crystal; symmetry; system; method; remark; result; measured
a-SiO2 with 4.1 surface OH sites per nm²; -; "etch step (*O)2SiF2 + NH3(g) → (*O)SiF2(NH2) + *OH (NH3 breaking the Si-O back bond; once the site has reacted with 1 HF), at the Si that starts bonded to F at 1.57, F at 1.58, O at 1.59 and O at 1.61 Å, whose 1.59 Å bond breaks, 1.45 nm² cell"; HSE06-D3(BJ)//r2SCAN+rVV10; "not checked against measurements; one patch of a glass that a learned potential made; one site of one small amorphous model; other bonds change too; the surface is metastable, as it has a lower form"; reaction energy ΔEr (product relative to isolated reactants) -0.04 eV; -
Si-substituted GaN (P63mc, N-site dopant fraction 6.25%, dopant concentration 2.7×10²¹ cm⁻³); -; periodic array of neutral dopants, at the undoped r2SCAN lattice, no spin-orbit coupling; LAK on r2SCAN geometries; "not checked against measurements; the valence band edge is ill-defined"; "calculated mean energy of the third-lowest minority-spin impurity band in the gap (above the valence band edge) 1.53 eV; calculated bottom of the third-lowest minority-spin impurity band in the gap (above the valence band edge) 0.80 eV; calculated top of the third-lowest minority-spin impurity band in the gap (above the valence band edge) 2.11 eV; filling of the third-lowest minority-spin impurity band in the gap 39 %; share on Si of the third-lowest minority-spin impurity band in the gap 26 %; share on Si's neighbors of the third-lowest minority-spin impurity band in the gap 33 %"; -
TaN(001)–amorphous HfO2–TaN(001) junction; -; "Ta atom (bonded to 1 O at 2.15 Å and 5 N at 2.17 to 2.26 Å; in the electrode's outer plane) in a stack"; LAK ΔSCF on r2SCAN geometries; "atoms' shifts narrowly missed their lab check; one small model of the interface"; "Ta 4f binding energy relative to gas-phase TaF5 (solid referenced to the Fermi level, gas to the vacuum level) -11.63 eV; Ta 4f core-level shift (CLS) with respect to the mean line inside the electrode 0.03 eV"; -
Si3Ge in the P-4m2 structure with 12.5% Sb occupancy of the Ge sublattice (1.5×10²¹ cm⁻³); -; ordered alloy, periodic array of neutral dopants, at the undoped r2SCAN lattice, no spin-orbit coupling; HSE06 on r2SCAN geometries; "not checked against measurements; the sampled k-points may miss some valleys"; Fermi level relative to the conduction band minimum 0.638 eV; -
baddeleyite (zirconia); -; missing oxygen atom (VO), in its lowest form at each charge; r2SCAN; not checked against measurements; "ΔV_rel (q = +1, EF = EV) -1.6 Å³; relaxation volume for q = +1, EF at the CBM -1.5 Å³"; -
bare (111)-oriented copper surface; -; N atom (bonded to C and N, and to Cu of the surface) of intact adsorbed 1,2,4-triazole, coverage 1.14 per nm²; r2SCAN on r2SCAN+rVV10 geometries; -; "initial-state Bader charge of N (no core hole) -0.77 e; Q_Bader of N (final state, incl. core-hole charge) -0.82 e; increase in the adsorbate's Bader electron population with the core hole (an overestimate of the charge transfer) 0.68"; -
Mo (110), bare; -; "reaction [C4H9S]* + GaMe3 → Me* + [C4H9S]GaMe2 (GaMe3 = trimethylgallium) at a full inhibitor layer of butanethiol (bound by BuSH → C4H9S* + ½ H2; 5.9 per nm²), 1.54 nm² cell, gas at 10 Pa"; transition-state theory on optB88-vdW//r2SCAN+rVV10; "not checked against measurements; a higher saddle may lie on the way; from a constrained structure, not a true saddle; with estimated vibrations"; log10 of the rate constant from the adsorbed state in s⁻¹ at 250 °C -16.6; -
O interstitial in amorphous In-Ga-O (In:Ga = 3:1); -; at a site where it rests at charge 0 as a peroxide ion, with O bonded to In at 2.13 Å, In at 2.32 Å, In at 2.38 Å, and O bonded to In at 2.14 Å, In at 2.15 Å; HSE06; "a learned potential made the glass; not checked against measurements, and a related check on crystals missed; one site in one model; includes a lasting rearrangement of the glass"; transition level ε(0/2-) measured from the VBM 1.40 eV; -
iridium (Ir); Fm-3m; isolated 0.95 nm thick (110) slab, 7 atomic layers, 300 K, current along [1-10]; RPBE on rescaled r2SCAN geometries; not checked against measurements; "G_ball/W (ΔEF = -0.2 eV) 19.8 G₀/nm; G_ball/W (ΔEF = -0.1 eV) 20.6 G₀/nm; G_ball/W (ΔEF = +0.1 eV) 18.8 G₀/nm; G_ball/W (ΔEF = +0.2 eV) 19.5 G₀/nm"; -
W (110), bare; -; "reaction HfCp(NMe2)3 → C11H22HfN3* + H* (by C-H scission; HfCp(NMe2)3 = (cyclopentadienyl)tris(dimethylamido)hafnium) at a full inhibitor layer of iodoethane (bound by EtI → C2H4* + I* + ½ H2; 2.7 per nm²), less one molecule per cell,, 1.48 nm² cell"; r2SCAN+rVV10; "not checked against measurements; an unconfirmed saddle; the inhibitors move aside, over an unknown barrier; the reference layer relaxed to a lower form"; "ΔE‡ relative to the separated reactants -0.69 eV; activation barrier relative to the adsorbed state 0.64 eV; change in transition-state energy on inhibition, inhibited minus uninhibited, most favourable site on each surface 2.52 eV"; -
silicon (Si); Fd-3m; ordered alloy with Ge substituting for 1 of 32 Si atoms, neutral Si31Ge cell of symmetry I-43m, in shear on (111) along [11-2], other stresses relaxed; r2SCAN; -; "relative volume change at 1.4% shear strain 0.0 %; relative volume change at 3.5% shear strain 0.0 %; relative volume change at 7% shear strain -0.1 %; relative volume change at 10.5% shear strain -0.3 %; relative volume change at 14% shear strain -0.6 %; relative volume change at 17.5% shear strain -0.9 %"; -
breakup of the free negative ion BClI2⁻ into BI2 and Cl⁻ fragments; -; -; ωB97M-V//ωB97X-D3(BJ); not checked against measurements; ΔE of dissociation at 0 K 2.48 eV; -
InF3 surface with (01-12) orientation; -; reaction InCl* + F* + SiCl4(g) → InCl2* + SiFCl3(g) at a top In atom (originally bonded to 6 F), 1.17 nm² cell; RPBE//r2SCAN+rVV10; "not checked against measurements; a state may be metastable"; reaction energy of the ligand's uptake -0.28 eV; -
fluorinated m-HfO2(001) [7.6 bridging F nm⁻², 2.8 O nm⁻² → 2 F each]; -; 1.05 nm² cell; r2SCAN+rVV10; "a rebuilt layer, which a real surface needn't reach; the starting surface has a lower form"; "mean net atomic charge (Bader) of added F with 1 Hf neighbours -0.68 e; average F–Hf distance for added F with 1 bonded Hf neighbours 1.893 angstrom"; -
the aqueous cleavage of the Si-H bond of Si(OSiH3)(SiH3)(OH)-H (a cluster model of silicon with oxygen) by water; -; 3 further explicit waters, in pure water, an alternative to the lowest path found, associative path; PBE0-D3(BJ)/SMD//B3LYP-D4; this method missed its lab check; Δ‡G at 25 °C (greatest increase from the reactants or any preceding local minimum) 87.4 kJ/mol; -
single antimony adatom on suspended monolayer MoTe2 (1H polytype) without defects; -; where it lands; r2SCAN+rVV10; this method missed its lab check; out-of-plane distance from the center plane of the sheet 4.40 angstrom; -
glassy InGaZnO4; -; "In atom (neighbours O at 2.07, 2.12, 2.19, 2.23 and 2.35 Å; H at 1.91 Å; nearest metal Zn at 2.96 Å; 1.91 Å from the defect) at interstitial H (charge 0; as H on metal; nearest metals Zn at 1.7 Å, In at 1.9 Å, Ga at 2.8 Å, Zn at 2.8 Å and In at 2.9 Å)"; r2SCAN; "a learned potential made the glass; the structure isn't a minimum in HSE06; this method's Ga and In couplings were 30 to 70% too small in two measured radicals; the isotropic part lacks core polarization; this form is never the stable one in HSE06"; "Fermi contact term for ¹¹⁵In -88.0 MHz; weakest principal hyperfine coupling to the indium-115 nucleus -48.0 MHz; principal hyperfine parameter Aii of ¹¹⁵In (second largest in magnitude) -103 MHz; ¹¹⁵In A-tensor principal value (largest by absolute value) -112 MHz"; -
the gas-phase dissociation ScEtCl2 → ScEtCl + Cl; -; -; ωB97M-V//ωB97X-D3(BJ); not checked against measurements; BDE(0 K) 5.38 eV; -
gas-phase reaction GaMe2(OH) → GaMe(OH) + Me; -; -; ωB97M-V//PBE0-D3(BJ); not checked against measurements; "bond strength as the dissociation enthalpy at T = 298 K 311.4 kJ/mol; ΔG (298 K, 1 bar) 266 kJ/mol; ΔG (500 K, 1 bar) 233 kJ/mol; ΔG (700 K, 1 bar) 201 kJ/mol"; -
Y-substituted wurtzite GaN (16.7% cation-site substitution); -; stress-free, one quasi-random Ga40Y8N48 cell; LDA; the same calculation in HSE06 missed its lab check; calculated electronic band gap (counting any defect levels) 2.07 eV; -
the gas-phase ion-pair formation e⁻ + Nb(OH)2 → Nb(OH)⁺ + OH⁻ + e⁻; -; -; B2GP-PLYP-D3(BJ)//ωB97X-D3(BJ); not checked against measurements; thermodynamic threshold energy at 0 K 10.36 eV; -
amorphous 10:1:1 indium-gallium-zinc oxide; -; "In atom (bonded to 6 O; 3.60 Å from the defect) at an O vacancy holding one H (charge -1; as H on metal; the missing O was bonded to 2 In and 1 Ga; nearest metals Ga at 2.0 Å, In at 2.7 Å, In at 3.0 Å, In at 3.1 Å and In at 3.4 Å)"; r2SCAN; "such values missed their lab check, which had only other elements; a learned potential made the glass; it may ionize in a larger cell; metals trap two of the electrons, and in HSE06 such forms are almost never as stable as charge +1; includes a lasting rearrangement of the glass"; "C_Q (e²qQ/h) of ¹¹⁵In -206 MHz; electric-field-gradient (EFG) asymmetry η 0.53"; -
MgO; Fm-3m; recoiling Mg atom, bonded to 6 O, 184-atom cell at 0 K, kicked about 3° off [211], 37° from pointing at a bonded neighbour, on a line that passes 1.1 Å from the O atom 3.5 Å ahead; r2SCAN molecular dynamics; -; "maximum kinetic energy of any atom other than the PKA at a recoil energy of 35.7 eV 10.7 eV; maximum kinetic energy of any atom other than the PKA at a recoil energy of 42.8 eV 14.9 eV; maximum kinetic energy of any atom other than the PKA at a recoil energy of 51.4 eV 19.5 eV; maximum kinetic energy of any atom other than the PKA at a recoil energy of 56.3 eV 21.8 eV; maximum kinetic energy of any atom other than the PKA at a recoil energy of 61.6 eV 24.0 eV"; -
a free-standing (111) film of 5 cation layers cut from polar orthorhombic (Pca21) Hf0.5Zr0.5O2; -; polar axis c, Hf and Zr in alternate planes, with 5 H2O taken up on each face per 45 Å² cell; r2SCAN+rVV10; "the same calculation in HSE06 missed its lab check; some molecules are loosely bound and turn easily; sensitive to the arrangement of H; the k-mesh can miss a band edge"; "ionization energy from the bulk VBM at the positive polar surface 4.60 eV; depth of the bulk valence band maximum below the vacuum level of the negative polar face 7.21 eV"; -
gaseous ReF4⁻; -; anion of: rhenium tetrafluoride; ωB97M-V//ωB97X-D3(BJ); a ground state's spin is unsure; spin multiplicity of the lowest electronic state 3; -
ion-pair dissociation of gaseous Ru(NH2) into Ru⁺ and NH2⁻ by electron impact; -; -; PBE0-D3(BJ)//ωB97X-D3(BJ); "not checked against measurements; an atom's spin-orbit lowering may be too small"; thermodynamic threshold energy at 0 K 9.39 eV; -
monoclinic gallium oxide; -; pair made of tin replacing gallium and interstitial hydrogen (Sn_Ga–H_i), charge 0, at a 6-fold site of Ga, Cs symmetry, local vibrational mode: the 3rd highest of 3, a bend or wag of H across its bonds to Ga and Ga; RPBE at r2SCAN's lattice; -; mode frequency (harmonic) 1006 cm-1; -
reaction cyclo[C(CH2CH3)(Si)CHCHCHCH]* → (EtCp)* + Si* on Si-terminated IrSi(011) (axes b < a < c); -; -; rev-vdW-DF2; not checked against measurements; reaction energy with each species adsorbed separately -0.11 eV; -
NiSi; Pnma; Na migration by the interstitial mechanism, axes b < a < c; PBEsol on r2SCAN geometries; not checked against measurements; "Em along [010] 1.84 eV; migration energy for three-dimensional diffusion 2.01 eV; solution energy at the highest saddle point, relative to bulk Na 6.05 eV; relative energy of the true interstitial configuration, referenced to the most stable configuration with the atom on a host site 0.58 eV; migration barrier for purely interstitial diffusion, without occupying a host lattice site 1.85 eV"; -
tungsten disilicide (WSi2); I4/mmm; (110)-oriented surface, C11b structure, 15.9 Å slab, relaxed in the 1×1 cell, cut between atomic planes 2.27 Å apart, with W and Si outermost on both sides; r2SCAN; -; E_vac − EF 4.20 eV; WSi2 (I4/mmm): work function = 4.62 eV
the third transition state in the aqueous cleavage of the Si-O bond of Si(NH2)2(OH)-OSiH3 (a cluster model of silicon oxynitride) by HF; -; "3 further explicit waters, etchant at 1 mol/L, associative path; at this point: 3 H transfers"; ωB97M-V/SMD//B3LYP-D4; -; "Wiberg index of the scissile Si–O bond to the leaving group 0.58; partial charge on the central Si from IAO population analysis 1.82 e; q_IAO(leaving O) -1.04 e"; -
bare α-Al2O3(0001); -; C atom (bonded to H, 2 C and Zr) of intact adsorbed ZrCp(NMe2)3, coverage 0.73 per nm²; r2SCAN on r2SCAN+rVV10 geometries; "partly dissociated, with a bond stretched by over 18%; at best metastable, as a reacted form is lower"; "initial-state Bader charge of C (no core hole) -0.34 e; Q_Bader of C (final state, incl. core-hole charge) -1.31 e; increase in the adsorbate's Bader electron population with the core hole (an overestimate of the charge transfer) 0.15"; -